DFT results

r2SCAN+rVV10 run on Nb1 Se6 Ti2 (C2/m, #12) finished: colour parameter L* = 60, CIE a* = 18, b* value = 5, C* value in CIELAB color space = 18